Simulation summary

Crystal; Space group; Case; Method; Remark; Critical defect concentration for a 10% drop in κL at room temperature [per cm³]; Critical defect concentration for a 50% drop in κL at room temperature [per cm³]
3C-SiC; F-43m; La on Si's site, neutral, 1 unpaired electron; HSE06 (partly with r2SCAN force constants) + T-matrix and Boltzmann transport; "the same calculation in r2SCAN missed its lab check; leaves out scattering by the defect's spin or reorientation; may not be converged in the phonon mesh; from a small supercell, whose images affect the defect strongly"; 1.8e+18; 3e+19